| Formula | Case | Functional | Remark | Thermochemical threshold at 0 K [eV] |
|---|---|---|---|---|
| gas-phase dissociative electron attachment e⁻ + SeCl(OtBu) → SeCl⁻ + OtBu | - | B2GP-PLYP-D3(BJ)//ωB97X-D3(BJ) | not checked against measurements | 0.07 |
| gas-phase dissociative ionization e⁻ + Se(OH)(OtBu) → Se(OH) + OtBu⁺ (rearranged) + 2 e⁻ | - | B2GP-PLYP-D3(BJ)//ωB97X-D3(BJ) | not checked against measurements | 8.35 |
| gas-phase dissociative ionization e⁻ + PtMe2(PMe3) → PtMe2⁺ + PMe3 + 2 e⁻ | - | PBE0-D3(BJ)//ωB97X-D3(BJ) | not checked against measurements | 10.14 |
| gas-phase ion-pair formation e⁻ + Cu(nacnac)(CNMe) → Cu(nacnac)⁺ + CNMe⁻ (as loosely held pieces) + e⁻ | CNMe: methyl isocyanide, nacnac: N,N'-dimethyl-2,4-pentanediiminato | PBE0-D3(BJ)//ωB97X-D3(BJ) | not checked against measurements | 8.48 |
| gas-phase dissociative electron attachment e⁻ + TeCl(NHtBu) → TeCl + NHtBu⁻ | - | ωB97M-V//ωB97X-D3(BJ) | not checked against measurements | 1.48 |
| gas-phase dissociative ionization e⁻ + V(NtBu)Br3 → V(NtBu)Br2 + Br⁺ + 2 e⁻ | - | ωB97M-V//ωB97X-D3(BJ) | not checked against measurements; far from the other functionals; the double hybrid and the other functionals disagree | 14.25 |
| gas-phase ion-pair formation e⁻ + IrCp(vtms)(CO) → IrCp(vtms)⁻ (rearranged) + CO⁺ + e⁻ | vtms: vinyltrimethylsilane | B2GP-PLYP-D3(BJ)//ωB97X-D3(BJ) | not checked against measurements | 15.59 |
| the gas-phase dissociative electron attachment e⁻ + Pt(MeCp)HMe2 → PtHMe2⁻ + MeCp | - | ωB97M-V//ωB97X-D3(BJ) | not checked against measurements | 1.30 |